orthorhombic CaN$_{4}$Sc$_{2}$Si (space group Cmcm, orthorhombic), neutral point defect V$_{N}$ (next to 4 Sc), 48-atom host supercell, chemical potentials taken from the elemental phases by optB86b-vdW (remark: doubtful: it includes the strain energy of another functional's geometry) => formation energy 4.19 eV
trigonal Hf$_{3}$Se$_{4}$Te$_{2}$ (space group P3m1, trigonal), neutral point defect V$_{Se}$ (site 3 of 4), 36-atom host supercell, chemical potentials taken from the elemental phases by r2SCAN+D3(BJ) => formation energy 4.51 eV
monoclinic Ga$_{3}$In$_{2}$P$_{2}$Sb$_{3}$ (space group Cm, monoclinic), neutral point defect V$_{P}$ (next to 3 Ga and 1 In), 30-atom host supercell, chemical potentials taken from the elemental phases by r2SCAN (remark: doubtful) => formation energy 2.48 eV
trigonal intermetallic Au$_{4}$Ga$_{3}$Sn$_{3}$ (space group P3m1, trigonal), neutral point defect Ga$_{Au}$ (site 2 of 4), 40-atom host supercell, chemical potentials taken from the elemental phases by PBEsol => formation energy 0.61 eV
tetragonal intermetallic LaNiRhSn$_{2}$ (space group P4/nmm, tetragonal), neutral point defect V$_{Ni}$, 30-atom host supercell, chemical potentials taken from the elemental phases by HSE06 (remark: doubtful: it includes the strain energy of another functional's geometry) => formation energy 0.99 eV
tetragonal calcium lanthanum selenide Ca$_{4}$LaSe$_{5}$ (space group I4/mmm, tetragonal), neutral point defect V$_{Ca}$ (site 2 of 2), 30-atom host supercell, chemical potentials taken from the elemental phases by PBEsol => formation energy 2.80 eV
orthorhombic SSe$_{2}$Y$_{2}$ (space group Cmcm, orthorhombic), neutral point defect V$_{Y}$ (6-fold site), 30-atom host supercell, chemical potentials taken from the elemental phases by PBEsol (remark: doubtful: the cell, or its vacuum, may be too small for this result) => formation energy 6.73 eV
GaAlSeS (space group P-3m1), neutral Ga-on-Al antisite, 32-atom cell, from the pure elements by r2SCAN+D3(BJ) => formation energy 0.26 eV
orthorhombic intermetallic TiCo$_{6}$Al$_{5}$ (space group Cmmm, orthorhombic), neutral point defect Co$_{Al}$ (site 1 of 3), 36-atom host supercell, chemical potentials taken from the elemental phases by PBEsol => formation energy 1.93 eV
tetragonal GeNa$_{2}$O$_{5}$Ti (space group P4/nmm, tetragonal), neutral point defect V$_{Ti}$, 36-atom host supercell, chemical potentials taken from the elemental phases by PET-OMat-S (machine-learned potential) => formation energy 15.24 eV
orthorhombic tin aluminum oxide SnAl$_{2}$O$_{4}$ (space group Ama2, orthorhombic), neutral point defect Cu$_{i}$, 42-atom host supercell, chemical potentials taken from the elemental phases by r2SCAN => formation energy 3.15 eV
tetragonal cadmium mercury zinc telluride CdHg$_{2}$ZnTe$_{4}$ (space group P$\bar{4}$2m, tetragonal), neutral point defect V$_{Cd}$, 32-atom host supercell, chemical potentials taken from the elemental phases by MACE-MPA-0 (machine-learned potential) => formation energy 1.25 eV
trigonal AlBGaP$_{3}$ (space group P3m1, trigonal), neutral point defect B$_{P}$ (site 2 of 6), 48-atom host supercell, chemical potentials taken from the elemental phases by r2SCAN+D3(BJ)-ATM => formation energy 2.99 eV
Y2MnPt3Al4 (space group P-4m2), neutral Pt vacancy (5-fold site), 30-atom cell, from the pure elements by PBEsol (remark: doubtful: it relaxed to a cell whose proportions differ from the given one's by over 8%) => formation energy 3.05 eV
triclinic AsGe$_{2}$La$_{6}$Te$_{3}$ (space group P$\bar{1}$, triclinic), neutral point defect V$_{La}$ (next to 1 As, 2 Ge and 3 Te), 36-atom host supercell, chemical potentials taken from the elemental phases by HSE06 (remark: doubtful: it includes the strain energy of another functional's geometry) => formation energy 4.78 eV
monoclinic Pb$_{4}$SSe$_{2}$Te (space group P2/m, monoclinic), neutral point defect Pb$_{Te}$, 32-atom host supercell, chemical potentials taken from the elemental phases by SevenNet-0 (machine-learned potential) => formation energy 1.43 eV
triclinic Al$_{3}$B$_{2}$InP$_{6}$ (space group P1, triclinic), neutral point defect V$_{B}$ (site 2 of 2), 24-atom host supercell, chemical potentials taken from the elemental phases by PET-OMat-S (machine-learned potential) => formation energy 0.66 eV
orthorhombic intermetallic WMo$_{5}$Ir$_{4}$Pt$_{2}$ (space group Pmm2, orthorhombic), neutral point defect Pt$_{Mo}$ (site 3 of 5), 48-atom host supercell, chemical potentials taken from the elemental phases by PBEsol => formation energy 0.16 eV
CdZn2S2Se (space group P63mc), neutral Se vacancy, 48-atom cell, from the pure elements by r2SCAN+D4 => formation energy 3.65 eV
Y₄SiPTe₂ (space group P2/m), neutral Y monovacancy (next to 2 P, 1 Si and 3 Te), 32-atom cell, chemical potentials of the pure elements by PET-OMat-S (machine-learned potential) => formation energy 3.45 eV
Y3IrNi2Al3 (space group P31m), neutral Al interstitial, 27-atom cell, from the pure elements by PBEsol (remark: doubtful: a label or description may not fit the structure that was computed) => formation energy 0.97 eV
Be2Hf (space group P6/mmm), neutral N interstitial, 36-atom cell, Hf-rich by r2SCAN => formation energy -2.20 eV
tetragonal calcium niobium nickel arsenide Ca$_{2}$NbNi$_{3}$As$_{4}$ (space group P$\bar{4}$m2, tetragonal), neutral point defect V$_{As}$ (site 3 of 3), 30-atom host supercell, chemical potentials taken from the elemental phases by r2SCAN => formation energy 4.08 eV
hexagonal C$_{2}$SbSiTi$_{4}$ (space group P$\bar{6}$m2, hexagonal), neutral point defect Sb$_{Ti}$ (site 1 of 2), 32-atom host supercell, chemical potentials taken from the elemental phases by LAK (remark: doubtful: it includes the strain energy of another functional's geometry) => formation energy 5.75 eV